Relaxed structures from a DFT study of the etch step (*O)3SiF + ClF3(g) → (*O)2SiF2 + *OClF2 (ClF3 breaking the Si-O back bond) on amorphous SiO2 with 4.1 F per nm²

They can include metastable forms, forms that only their symmetry keeps from distorting, and reference structures, such as a clean host or a free molecule. Many lattices were held, and may come from another functional. Learned potentials proposed many of the starting structures, and made any amorphous part.

A slab (1 Cl, 9 F, 6 H, 54 O and 29 Si atoms), relaxed in r2SCAN+rVV10 with the first 34 atoms held:
99
Lattice="12.0481 0 0 -0.1842 12.0409 0 0 0 25" pbc="T T F"
H 6.495 8.504 6
H 1.397 2.37 6.221
H 5.891 4.253 6.189
H 11.44 11.547 6.235
O 0.269 11.591 6.618
O 0.771 2.226 6.933
O 8.161 3.645 7.092
H 10.633 4.226 7.212
Si 6.606 3.958 7.436
Si 6.571 8.685 7.449
Si 0.771 0.764 7.654
O 7.192 10.182 7.744
H 2.94 4.14 7.884
Si 9.444 3.98 8.027
O 5.941 2.668 8.148
O 7.549 7.546 8.092
O 5.076 8.57 8.086
O 2.237 0.405 8.21
O 6.488 5.182 8.481
O 9.145 0.083 8.704
O 11.695 0.874 8.784
O 9.067 5.368 8.81
O 3.884 10.753 8.875
O 9.703 2.679 8.951
Si 7.654 6.183 8.968
Si 7.948 10.878 9.001
Si 3.326 0.06 9.347
Si 10.2 1.178 9.301
Si 4.285 9.267 9.312
O 8.806 9.659 9.647
O 2.968 8.441 9.835
O 6.863 11.426 10.101
O 5.329 9.28 10.562
O 2.308 11.819 10.685
Si 3.014 4.297 9.329
O 3.003 5.892 9.467
O 4.471 1.162 9.66
Si 5.36 2.515 9.663
O 4.383 3.746 9.986
O 1.804 3.586 10.145
O 7.311 6.449 10.52
Si 2.842 7.024 10.576
O 6.532 2.604 10.795
O 10.349 1.1 10.903
Si 9.184 9.475 11.221
O 1.395 6.793 11.281
O 10.662 10.025 11.492
O 11.736 3.284 11.555
O 4.114 7.047 11.586
Si 1.307 3.314 11.666
O 9.012 7.959 11.728
Si 7.106 11.488 11.71
O 9.043 3.18 11.77
Si 10.46 2.368 11.915
Si 4.974 8.392 11.921
Si 7.615 2.429 11.983
Si 7.67 7.072 11.957
Si 2.007 0.289 12.135
O 7.974 0.857 12.057
O 8.144 10.337 12.103
O 1.969 1.924 12.217
O 0.32 11.818 12.347
O 6.41 7.941 12.521
O 1.717 4.577 12.633
F 5.334 4.859 12.73
Si 1.177 6.117 12.745
O 5.854 11.363 12.737
Si 11.42 10.604 12.793
O 4.009 9.264 12.879
O 8.04 5.931 13.03
O 0.242 9.351 13.321
O 2.751 11.616 13.258
O 10.728 1.83 13.404
O 11.71 6.101 13.354
O 7.111 2.761 13.5
O 1.925 7.186 13.728
O 10.379 11.244 13.876
Si 3.361 10.28 13.962
Cl 4.782 4.13 14.208
Si 1.137 8.482 14.357
Si 5.909 11.358 14.381
Si 10.306 0.699 14.465
F 3.919 5.471 14.466
Si 8.553 5.673 14.52
F 9.177 4.224 14.597
Si 7.417 1.878 14.848
F 7.125 10.474 14.843
O 8.784 1.027 14.884
Si 11.316 6.486 14.901
O 2.271 9.5 14.88
O 4.546 10.741 14.947
O 6.224 0.804 14.967
O 9.719 6.692 14.973
O 0.064 7.819 15.387
F 7.352 5.772 15.519
F 11.206 0.848 15.742
F 4.152 3.501 15.668
F 11.735 5.293 15.835
F 7.323 2.852 16.069

A slab (1 Cl, 9 F, 6 H, 54 O and 29 Si atoms), relaxed in r2SCAN+rVV10 with the first 34 atoms held:
99
Lattice="12.0481 0 0 -0.1842 12.0409 0 0 0 25" pbc="T T F"
H 6.495 8.504 6
H 1.397 2.37 6.221
H 5.891 4.253 6.189
H 11.44 11.547 6.235
O 0.269 11.591 6.618
O 0.771 2.226 6.933
O 8.161 3.645 7.092
H 10.633 4.226 7.212
Si 6.606 3.958 7.436
Si 6.571 8.685 7.449
Si 0.771 0.764 7.654
O 7.192 10.182 7.744
H 2.94 4.14 7.884
Si 9.444 3.98 8.027
O 5.941 2.668 8.148
O 7.549 7.546 8.092
O 5.076 8.57 8.086
O 2.237 0.405 8.21
O 6.488 5.182 8.481
O 9.145 0.083 8.704
O 11.695 0.874 8.784
O 9.067 5.368 8.81
O 3.884 10.753 8.875
O 9.703 2.679 8.951
Si 7.654 6.183 8.968
Si 7.948 10.878 9.001
Si 3.326 0.06 9.347
Si 10.2 1.178 9.301
Si 4.285 9.267 9.312
O 8.806 9.659 9.647
O 2.968 8.441 9.835
O 6.863 11.426 10.101
O 5.329 9.28 10.562
O 2.308 11.819 10.685
Si 2.925 4.279 9.347
O 2.947 5.875 9.495
Si 5.324 2.532 9.638
O 4.478 1.154 9.66
O 4.298 3.717 9.996
O 1.696 3.583 10.172
O 7.355 6.478 10.528
Si 2.86 7.027 10.596
O 6.555 2.715 10.675
O 10.258 1.026 10.903
Si 9.28 9.533 11.198
O 1.456 6.811 11.374
O 10.83 9.902 11.386
O 4.173 7.041 11.56
Si 1.269 3.259 11.718
Si 7.163 11.541 11.707
O 9.038 3.139 11.836
O 11.708 3.064 11.772
O 9.011 8.054 11.778
Si 4.992 8.407 11.923
Si 10.367 2.199 12.025
Si 7.522 2.56 11.957
Si 7.7 7.129 11.96
Si 2.054 0.289 12.146
O 8.408 10.586 12.054
O 7.725 0.985 12.161
O 2.035 1.913 12.23
O 0.357 11.814 12.32
O 6.43 7.974 12.52
O 1.661 4.533 12.655
Si 11.64 10.441 12.673
Si 1.237 6.091 12.816
O 5.995 11.13 12.756
O 4.034 9.252 12.91
O 8.031 5.973 13.036
O 0.618 9.259 13.062
F 4.48 3.026 13.159
O 6.873 3.199 13.314
O 2.803 11.624 13.265
O 11.753 6.147 13.385
O 10.39 1.497 13.472
Cl 5.512 4.256 13.525
F 4.096 5.221 13.84
O 2.026 7.086 13.85
O 10.655 10.883 13.89
Si 3.44 10.315 13.986
Si 1.292 8.473 14.319
Si 6.132 11.048 14.383
Si 10.701 0.328 14.536
F 9.38 4.271 14.46
Si 8.654 5.666 14.485
F 7.051 9.827 14.772
Si 11.343 6.618 14.898
O 9.737 6.771 14.943
O 2.369 9.515 14.918
O 4.644 10.816 14.939
O 6.964 0.332 15.014
F 0.018 0.67 15.247
O 0.065 7.998 15.282
F 7.479 5.609 15.52
O 9.542 0.305 15.646
F 11.778 5.51 15.926
Si 8.081 0.794 16.078
F 8.023 2.355 16.194
F 7.754 0.185 17.484

A slab (1 Cl, 9 F, 6 H, 54 O and 29 Si atoms), relaxed in r2SCAN+rVV10 with the first 34 atoms held:
99
Lattice="12.0481 0 0 -0.1842 12.0409 0 0 0 25" pbc="T T F"
H 6.495 8.504 6
H 1.397 2.37 6.221
H 5.891 4.253 6.189
H 11.44 11.547 6.235
O 0.269 11.591 6.618
O 0.771 2.226 6.933
O 8.161 3.645 7.092
H 10.633 4.226 7.212
Si 6.606 3.958 7.436
Si 6.571 8.685 7.449
Si 0.771 0.764 7.654
O 7.192 10.182 7.744
H 2.94 4.14 7.884
Si 9.444 3.98 8.027
O 5.941 2.668 8.148
O 7.549 7.546 8.092
O 5.076 8.57 8.086
O 2.237 0.405 8.21
O 6.488 5.182 8.481
O 9.145 0.083 8.704
O 11.695 0.874 8.784
O 9.067 5.368 8.81
O 3.884 10.753 8.875
O 9.703 2.679 8.951
Si 7.654 6.183 8.968
Si 7.948 10.878 9.001
Si 3.326 0.06 9.347
Si 10.2 1.178 9.301
Si 4.285 9.267 9.312
O 8.806 9.659 9.647
O 2.968 8.441 9.835
O 6.863 11.426 10.101
O 5.329 9.28 10.562
O 2.308 11.819 10.685
Si 3.013 4.297 9.328
O 3.003 5.894 9.472
O 4.468 1.167 9.66
Si 5.359 2.519 9.663
O 4.391 3.761 9.971
O 1.809 3.592 10.152
O 7.311 6.453 10.522
Si 2.835 7.026 10.576
O 6.537 2.627 10.784
O 10.335 1.089 10.903
Si 9.184 9.485 11.222
O 1.386 6.811 11.275
O 11.727 3.273 11.531
O 10.664 10.025 11.49
O 4.121 7.031 11.597
O 9.043 3.184 11.744
Si 1.296 3.314 11.667
O 9.014 7.967 11.737
Si 7.1 11.497 11.71
Si 10.451 2.364 11.906
Si 4.97 8.407 11.927
Si 7.608 2.45 11.982
Si 7.672 7.086 11.956
Si 1.998 0.294 12.134
O 7.945 0.873 12.069
O 8.148 10.352 12.1
O 1.949 1.925 12.216
O 0.309 11.825 12.338
O 6.408 7.953 12.51
O 1.655 4.593 12.632
Si 1.128 6.132 12.732
O 5.841 11.347 12.723
Si 11.411 10.616 12.795
F 4.383 3.657 12.918
O 3.982 9.268 12.863
O 7.988 5.93 13.034
O 11.657 6.142 13.326
O 0.238 9.365 13.326
O 2.73 11.614 13.263
O 10.716 1.835 13.399
O 7.126 2.833 13.487
Cl 4.572 5.188 13.718
O 1.893 7.177 13.727
O 10.36 11.255 13.869
Si 3.348 10.281 13.963
Si 1.124 8.485 14.359
Si 5.891 11.386 14.367
Si 10.267 0.71 14.457
F 9.237 4.226 14.537
Si 8.549 5.648 14.509
F 4.756 6.651 14.608
Si 7.381 1.92 14.819
F 7.119 10.527 14.847
O 6.185 0.845 14.918
O 8.743 1.048 14.856
Si 11.284 6.507 14.885
O 2.267 9.491 14.884
O 4.539 10.746 14.937
O 9.685 6.7 14.965
F 4.715 4.38 15.105
O 0.037 7.831 15.382
F 7.368 5.667 15.531
F 11.152 0.854 15.747
F 11.725 5.303 15.797
F 7.308 2.863 16.066

A slab (1 Cl, 9 F, 6 H, 54 O and 29 Si atoms), relaxed in r2SCAN+rVV10 with the first 34 atoms held:
99
Lattice="12.0481 0 0 -0.1842 12.0409 0 0 0 25" pbc="T T F"
H 6.495 8.504 6
H 1.397 2.37 6.221
H 5.891 4.253 6.189
H 11.44 11.547 6.235
O 0.269 11.591 6.618
O 0.771 2.226 6.933
O 8.161 3.645 7.092
H 10.633 4.226 7.212
Si 6.606 3.958 7.436
Si 6.571 8.685 7.449
Si 0.771 0.764 7.654
O 7.192 10.182 7.744
H 2.94 4.14 7.884
Si 9.444 3.98 8.027
O 5.941 2.668 8.148
O 7.549 7.546 8.092
O 5.076 8.57 8.086
O 2.237 0.405 8.21
O 6.488 5.182 8.481
O 9.145 0.083 8.704
O 11.695 0.874 8.784
O 9.067 5.368 8.81
O 3.884 10.753 8.875
O 9.703 2.679 8.951
Si 7.654 6.183 8.968
Si 7.948 10.878 9.001
Si 3.326 0.06 9.347
Si 10.2 1.178 9.301
Si 4.285 9.267 9.312
O 8.806 9.659 9.647
O 2.968 8.441 9.835
O 6.863 11.426 10.101
O 5.329 9.28 10.562
O 2.308 11.819 10.685
Si 3.017 4.298 9.328
O 2.998 5.894 9.467
O 4.467 1.167 9.663
Si 5.361 2.519 9.664
O 4.396 3.763 9.969
O 1.817 3.585 10.156
O 7.304 6.455 10.52
Si 2.845 7.024 10.579
O 6.549 2.62 10.776
O 10.345 1.095 10.903
Si 9.177 9.476 11.223
O 1.401 6.797 11.291
O 11.731 3.289 11.543
O 10.66 10.009 11.497
O 4.121 7.037 11.592
O 9.048 3.187 11.747
Si 1.302 3.314 11.669
O 9.002 7.961 11.739
Si 7.102 11.498 11.709
Si 10.457 2.371 11.907
Si 4.968 8.398 11.922
Si 7.614 2.45 11.978
Si 7.66 7.078 11.958
Si 1.991 0.286 12.131
O 7.954 0.871 12.068
O 8.144 10.349 12.101
O 1.925 1.914 12.23
O 0.31 11.801 12.34
O 6.401 7.947 12.525
O 1.695 4.576 12.648
O 5.843 11.357 12.725
F 4.413 3.234 12.772
Si 1.17 6.119 12.752
Si 11.408 10.597 12.8
O 3.997 9.266 12.878
O 7.99 5.922 13.031
O 11.699 6.115 13.349
O 0.234 9.347 13.336
O 2.736 11.623 13.264
O 10.718 1.833 13.398
O 7.14 2.825 13.488
O 1.924 7.177 13.743
O 10.362 11.249 13.873
Si 3.352 10.286 13.961
F 4.257 5 14.255
Si 1.134 8.477 14.367
Si 5.894 11.392 14.367
Si 10.28 0.706 14.457
Cl 4.065 3.413 14.468
Si 8.536 5.674 14.516
F 9.19 4.238 14.593
Si 7.401 1.92 14.821
O 6.19 0.854 14.916
O 8.758 1.044 14.872
Si 11.295 6.496 14.894
O 9.697 6.711 14.945
O 2.269 9.499 14.884
F 7.117 10.532 14.855
O 4.536 10.766 14.94
O 0.056 7.816 15.394
F 7.349 5.76 15.53
F 11.176 0.854 15.739
F 11.695 5.296 15.828
F 7.301 2.865 16.065
F 3.723 3.724 16.105

A slab (1 Cl, 9 F, 6 H, 54 O and 29 Si atoms), relaxed in r2SCAN+rVV10 with the first 34 atoms held:
99
Lattice="12.0481 0 0 -0.1842 12.0409 0 0 0 25" pbc="T T F"
H 6.495 8.504 6
H 1.397 2.37 6.221
H 5.891 4.253 6.189
H 11.44 11.547 6.235
O 0.269 11.591 6.618
O 0.771 2.226 6.933
O 8.161 3.645 7.092
H 10.633 4.226 7.212
Si 6.606 3.958 7.436
Si 6.571 8.685 7.449
Si 0.771 0.764 7.654
O 7.192 10.182 7.744
H 2.94 4.14 7.884
Si 9.444 3.98 8.027
O 5.941 2.668 8.148
O 7.549 7.546 8.092
O 5.076 8.57 8.086
O 2.237 0.405 8.21
O 6.488 5.182 8.481
O 9.145 0.083 8.704
O 11.695 0.874 8.784
O 9.067 5.368 8.81
O 3.884 10.753 8.875
O 9.703 2.679 8.951
Si 7.654 6.183 8.968
Si 7.948 10.878 9.001
Si 3.326 0.06 9.347
Si 10.2 1.178 9.301
Si 4.285 9.267 9.312
O 8.806 9.659 9.647
O 2.968 8.441 9.835
O 6.863 11.426 10.101
O 5.329 9.28 10.562
O 2.308 11.819 10.685
Si 3.012 4.294 9.331
O 3.001 5.889 9.469
O 4.471 1.164 9.661
Si 5.359 2.517 9.66
O 4.385 3.751 9.988
O 1.81 3.575 10.15
O 7.312 6.454 10.52
Si 2.848 7.023 10.578
O 6.543 2.624 10.774
O 10.35 1.099 10.903
Si 9.183 9.483 11.224
O 1.403 6.799 11.286
O 10.66 10.029 11.504
O 11.745 3.275 11.564
O 4.129 7.034 11.586
O 9.052 3.191 11.75
Si 1.315 3.31 11.675
O 9.012 7.965 11.736
Si 7.106 11.501 11.708
Si 10.461 2.369 11.915
Si 4.975 8.394 11.923
Si 7.618 2.45 11.969
Si 7.671 7.08 11.958
Si 2 0.283 12.135
O 7.964 0.875 12.05
O 8.143 10.349 12.102
O 1.974 1.919 12.23
O 0.312 11.822 12.358
O 6.412 7.949 12.521
O 1.723 4.579 12.631
Si 1.183 6.116 12.747
O 5.85 11.372 12.73
Si 11.404 10.616 12.813
O 4.013 9.256 12.891
O 8.003 5.925 13.03
O 2.751 11.598 13.242
O 11.713 6.094 13.348
O 10.706 1.839 13.411
O 0.224 9.363 13.352
O 7.097 2.823 13.46
O 1.925 7.188 13.731
O 10.349 11.264 13.879
Si 3.355 10.275 13.968
Si 1.131 8.479 14.367
Si 5.893 11.396 14.371
Si 10.243 0.717 14.466
Si 8.537 5.672 14.518
F 4.354 3.345 14.622
F 9.166 4.225 14.594
O 8.709 1.057 14.84
Si 7.356 1.943 14.807
O 6.151 0.864 14.93
Si 11.309 6.478 14.892
O 9.712 6.693 14.945
O 2.272 9.492 14.889
F 7.126 10.556 14.866
O 4.542 10.76 14.944
F 2.161 2.914 15.241
Cl 3.496 2.005 15.292
O 0.063 7.801 15.392
F 7.357 5.783 15.536
F 11.099 0.867 15.773
F 11.711 5.277 15.826
F 2.522 0.738 15.938
F 7.274 2.883 16.053

A slab (1 Cl, 9 F, 6 H, 54 O and 29 Si atoms), relaxed in r2SCAN+rVV10 with the first 34 atoms held:
99
Lattice="12.0481 0 0 -0.1842 12.0409 0 0 0 25" pbc="T T F"
H 6.495 8.504 6
H 1.397 2.37 6.221
H 5.891 4.253 6.189
H 11.44 11.547 6.235
O 0.269 11.591 6.618
O 0.771 2.226 6.933
O 8.161 3.645 7.092
H 10.633 4.226 7.212
Si 6.606 3.958 7.436
Si 6.571 8.685 7.449
Si 0.771 0.764 7.654
O 7.192 10.182 7.744
H 2.94 4.14 7.884
Si 9.444 3.98 8.027
O 5.941 2.668 8.148
O 7.549 7.546 8.092
O 5.076 8.57 8.086
O 2.237 0.405 8.21
O 6.488 5.182 8.481
O 9.145 0.083 8.704
O 11.695 0.874 8.784
O 9.067 5.368 8.81
O 3.884 10.753 8.875
O 9.703 2.679 8.951
Si 7.654 6.183 8.968
Si 7.948 10.878 9.001
Si 3.326 0.06 9.347
Si 10.2 1.178 9.301
Si 4.285 9.267 9.312
O 8.806 9.659 9.647
O 2.968 8.441 9.835
O 6.863 11.426 10.101
O 5.329 9.28 10.562
O 2.308 11.819 10.685
Si 3.009 4.295 9.329
O 2.991 5.89 9.469
O 4.47 1.165 9.66
Si 5.357 2.519 9.662
O 4.382 3.752 9.989
O 1.803 3.575 10.141
O 7.308 6.454 10.52
Si 2.849 7.024 10.579
O 6.534 2.625 10.786
O 10.343 1.093 10.903
Si 9.184 9.478 11.222
O 1.409 6.807 11.299
O 11.735 3.277 11.547
O 10.667 10.013 11.496
O 4.136 7.034 11.575
Si 1.305 3.308 11.663
O 9.009 7.961 11.736
Si 7.104 11.494 11.709
O 9.047 3.183 11.757
Si 10.459 2.364 11.911
Si 4.974 8.393 11.922
Si 7.612 2.445 11.978
Si 7.664 7.082 11.956
Si 2.003 0.286 12.136
O 7.956 0.87 12.058
O 8.151 10.35 12.101
O 1.961 1.919 12.218
O 0.317 11.812 12.346
O 6.413 7.958 12.521
O 1.71 4.573 12.623
O 5.849 11.359 12.731
Si 1.19 6.114 12.754
Si 11.42 10.598 12.798
O 4 9.257 12.878
O 7.996 5.924 13.027
O 0.247 9.347 13.33
O 2.744 11.611 13.261
O 10.729 1.826 13.4
O 11.717 6.1 13.355
O 7.104 2.811 13.48
O 1.935 7.173 13.752
F 4.833 5.467 13.925
O 10.372 11.243 13.874
Si 3.359 10.278 13.963
Si 1.142 8.475 14.365
Si 5.899 11.382 14.375
Si 10.282 0.699 14.456
F 9.22 4.221 14.545
Si 8.562 5.655 14.496
O 8.755 1.04 14.848
Si 7.395 1.909 14.813
O 6.198 0.838 14.939
Si 11.309 6.49 14.895
O 9.708 6.698 14.942
O 2.276 9.495 14.89
F 7.124 10.517 14.852
O 4.544 10.749 14.944
F 3.275 4.134 14.996
Cl 4.773 4.574 15.413
O 0.06 7.816 15.391
F 7.387 5.704 15.536
F 11.162 0.847 15.749
F 11.702 5.297 15.841
F 7.335 2.872 16.048
F 4.578 3.65 16.837

A slab (1 Cl, 9 F, 6 H, 54 O and 29 Si atoms), relaxed in r2SCAN+rVV10 with the first 34 atoms held:
99
Lattice="12.0481 0 0 -0.1842 12.0409 0 0 0 25" pbc="T T F"
H 6.495 8.504 6
H 1.397 2.37 6.221
H 5.891 4.253 6.189
H 11.44 11.547 6.235
O 0.269 11.591 6.618
O 0.771 2.226 6.933
O 8.161 3.645 7.092
H 10.633 4.226 7.212
Si 6.606 3.958 7.436
Si 6.571 8.685 7.449
Si 0.771 0.764 7.654
O 7.192 10.182 7.744
H 2.94 4.14 7.884
Si 9.444 3.98 8.027
O 5.941 2.668 8.148
O 7.549 7.546 8.092
O 5.076 8.57 8.086
O 2.237 0.405 8.21
O 6.488 5.182 8.481
O 9.145 0.083 8.704
O 11.695 0.874 8.784
O 9.067 5.368 8.81
O 3.884 10.753 8.875
O 9.703 2.679 8.951
Si 7.654 6.183 8.968
Si 7.948 10.878 9.001
Si 3.326 0.06 9.347
Si 10.2 1.178 9.301
Si 4.285 9.267 9.312
O 8.806 9.659 9.647
O 2.968 8.441 9.835
O 6.863 11.426 10.101
O 5.329 9.28 10.562
O 2.308 11.819 10.685
Si 2.961 4.267 9.352
O 2.981 5.865 9.496
Si 5.35 2.511 9.641
O 4.484 1.146 9.661
O 4.333 3.704 10.008
O 1.73 3.575 10.177
O 7.329 6.468 10.524
O 6.623 2.628 10.633
Si 2.862 7.022 10.587
O 10.253 1.039 10.902
Si 9.221 9.517 11.217
O 1.44 6.803 11.337
O 10.747 9.944 11.448
O 4.158 7.037 11.577
Si 1.285 3.251 11.718
Si 7.119 11.542 11.71
O 11.722 3.075 11.759
O 9.001 8.017 11.762
O 9.049 3.143 11.894
Si 4.987 8.404 11.924
Si 10.389 2.192 12.046
Si 7.547 2.529 11.956
Si 7.679 7.107 11.957
Si 2.039 0.279 12.144
O 8.264 10.484 12.09
O 7.782 0.954 12.199
O 2.039 1.902 12.235
O 0.346 11.804 12.3
O 6.426 7.979 12.526
O 1.691 4.536 12.649
Si 11.58 10.483 12.718
O 5.848 11.288 12.696
Si 1.211 6.083 12.775
O 4.019 9.239 12.907
O 8.012 5.959 13.036
O 0.528 9.268 13.116
O 6.729 3.183 13.188
O 11.725 6.121 13.337
O 2.772 11.595 13.27
O 10.455 1.486 13.472
O 1.999 7.077 13.81
O 10.636 10.983 13.938
F 4.276 2.979 13.986
Si 3.405 10.279 13.985
Si 1.246 8.444 14.319
Si 5.851 11.598 14.301
Si 5.769 2.683 14.371
O 5.946 1.116 14.648
Si 8.457 5.798 14.567
Si 10.791 0.405 14.671
F 8.855 4.3 14.829
Si 11.311 6.55 14.86
O 9.716 6.737 14.935
O 2.343 9.469 14.918
O 4.602 10.81 14.935
F 7.178 11.038 14.942
F 0.168 0.957 15.108
O 0.053 7.907 15.294
O 9.339 1.011 15.44
F 7.27 6.182 15.514
F 6.092 3.48 15.678
F 11.731 5.393 15.844
F 10.608 11.517 16.305
Cl 9.124 0.32 16.894
F 7.717 1.125 17.202

A slab (1 Cl, 9 F, 6 H, 54 O and 29 Si atoms), relaxed in r2SCAN+rVV10 with the first 34 atoms held:
99
Lattice="12.0481 0 0 -0.1842 12.0409 0 0 0 25" pbc="T T F"
H 6.495 8.504 6
H 1.397 2.37 6.221
H 5.891 4.253 6.189
H 11.44 11.547 6.236
O 0.269 11.59 6.618
O 0.771 2.226 6.933
O 8.161 3.645 7.092
H 10.634 4.226 7.212
Si 6.606 3.958 7.436
Si 6.571 8.685 7.449
Si 0.771 0.764 7.654
O 7.192 10.182 7.744
H 2.94 4.14 7.884
Si 9.444 3.98 8.027
O 5.941 2.668 8.148
O 7.549 7.546 8.092
O 5.076 8.57 8.086
O 2.237 0.405 8.21
O 6.488 5.182 8.481
O 9.145 0.083 8.704
O 11.695 0.874 8.784
O 9.067 5.368 8.81
O 3.884 10.753 8.875
O 9.703 2.679 8.951
Si 7.654 6.183 8.968
Si 7.948 10.878 9
Si 3.326 0.06 9.346
Si 10.2 1.178 9.301
Si 4.285 9.267 9.312
O 8.806 9.659 9.647
O 2.968 8.441 9.835
O 6.863 11.426 10.101
O 5.329 9.28 10.562
O 2.308 11.819 10.685
Si 2.93 4.271 9.35
O 2.961 5.868 9.496
O 4.486 1.145 9.644
Si 5.326 2.519 9.632
O 4.298 3.699 10.006
O 1.694 3.58 10.177
O 7.357 6.475 10.526
O 6.604 2.713 10.616
Si 2.865 7.025 10.592
O 10.254 1.056 10.907
Si 9.292 9.531 11.194
O 1.454 6.796 11.358
O 10.846 9.886 11.381
O 4.166 7.039 11.57
Si 1.272 3.254 11.725
Si 7.164 11.525 11.71
O 11.705 3.088 11.804
O 9.009 8.058 11.77
Si 7.517 2.531 11.917
O 9.021 3.138 11.92
Si 4.997 8.404 11.926
Si 7.702 7.124 11.962
O 8.44 10.607 12.044
Si 10.372 2.201 12.054
Si 2.061 0.28 12.152
O 7.72 0.974 12.173
O 2.026 1.908 12.243
O 0.361 11.801 12.313
O 6.437 7.978 12.516
O 1.722 4.525 12.658
Si 11.656 10.421 12.672
F 5.02 1.677 12.778
Si 1.245 6.079 12.8
O 6.02 11.075 12.759
O 4.033 9.243 12.913
O 8.071 5.984 13.03
O 0.629 9.236 13.068
O 6.783 3.307 13.223
Cl 5.156 3.422 13.248
O 2.778 11.595 13.279
O 11.763 6.111 13.363
O 10.411 1.477 13.488
F 5.276 5.085 13.653
O 2.047 7.057 13.836
O 10.674 10.861 13.894
Si 3.44 10.3 13.994
Si 1.306 8.442 14.321
Si 6.138 11.026 14.385
Si 10.725 0.302 14.547
Si 8.564 5.723 14.53
F 9.131 4.256 14.616
F 7.042 9.799 14.796
Si 11.347 6.569 14.883
O 9.751 6.738 14.949
O 2.38 9.481 14.928
O 4.645 10.812 14.94
O 6.996 0.303 15.011
F 0.045 0.648 15.252
O 0.085 7.94 15.276
F 7.389 5.874 15.549
O 9.574 0.275 15.662
F 11.789 5.435 15.882
Si 8.097 0.681 16.125
F 8.001 2.223 16.382
F 7.593 11.976 17.466
